First-principles data

Task: estimate the LAK on r2SCAN geometries result for an O atom (bonded to 3 In and 1 Zn at 1.98 to 2.41 Å) in amorphous InGaZnO4 generated with a cooling rate of 270 K/ps (defect-free quenched configuration #6) (remark: such values missed their lab check; a learned potential made the glass).
Answer: electric quadrupole coupling constant C_Q of the O-17 nucleus -2.24 MHz